crystal	symmetry	case	method	remark	result
Ni3Al2Si	P-3m1	interstitial H	r2SCAN	-	H binding energy (one added atom) -1.05 eV; relaxation volume of one H interstitial 3.7 Å³; total magnetic moment of the cell with one extra H atom relative to the pristine cell 0.00 Bohr magnetons
PdZr4Te8	P-3m1	-	r2SCAN	-	bulk elastic modulus 41 GPa
wurtzite-stannite Cu2MgSiS4	-	-	r²SCAN, averaged at 300 K, over all directions	-	mean hole effective mass mh* 1.31 m_e
triclinic Lu3Nb2WO12	P-1	-	r2SCAN	-	ΔHf -3.23 eV per atom
monoclinic CoRuSi2	P2_1	neutral cobalt monovacancy, Co-rich growth conditions	r2SCAN	-	E_form 1.23 eV
rhombohedral Al3V3O8	R-3m	-	r2SCAN	-	ΔHf -2.91 eV per atom
Y2AlGe	P21/m	-	r2SCAN	the magnetic order is undecided	total magnetic moment per atom 0.11 μB/atom
rhombohedral HfZrAl2C2N2	R-3m	-	r2SCAN	-	ε∞ (r2SCAN) 10.84
Ba5MgSc2Mo2O15	R-3m	-	HSE06	-	total magnetic moment per atom 0.00 μB/atom
orthorhombic Ba3GaN3	Cmcm	-	r2SCAN	-	volume per atom 21.8 Å³/atom
hexagonal Hf3TaWSi3N (11-22)	P6_322	-	r2SCAN	-	work function 3.96 eV
CuV2O6	P21/c	-	r²SCAN, Reuss's bound at 300 K	-	bulk modulus (Reuss bound) at 300 K calculated with r²SCAN 37.6 GPa